Crystal & Space group & Case & Theory & Remark & Result \\
\hline
RbGeBr2I & P4/mmm & at 8 GPa & PBE+D3(BJ)-ATM & - & mean atomic volume 28.5 Å^3/atom \\
Ba2 Hf1 O6 Ru1 & No. 123 & - & DFT (r2SCAN) & not the ground state & net magnetic moment μ 0.22 μB per atom \\